compound & space group & case & functional & vacuum work function [eV] \\
\hline
PdPtGe$_{2}$(1 0 0) surface & Pmn2$_{1}$, No. 31 & 7.3 Å slab & vdW-DF-cx & 4.8 \\